Within r2SCAN+rVV10, Cs2Rb2ZnAs2 in R-3m is found to have a specific isochoric heat capacity cv at T = 298 K of 0.262 J/(g K). Free holes in Cd3ZnTe4 in #215 was studied in r2SCAN + spin-orbit coupling, where its Seebeck coefficient at 300 K and a carrier concentration of 1e+18 cm⁻³ equals 474 μV K⁻¹, its Seebeck coefficient at 300 K and a carrier concentration of 1e+19 cm⁻³ equals 280 μV K⁻¹, its Seebeck coefficient at 300 K and a carrier concentration of 1e+20 cm⁻³ equals 112 μV K⁻¹ and its Seebeck coefficient at 300 K and a carrier concentration of 1e+21 cm⁻³ equals 32 μV K⁻¹.